HSE predicts that the (10-10) surface plane of ThIrAl (space group #189) (t_film = 18.5 Å) has an electron work function of 2.88 eV.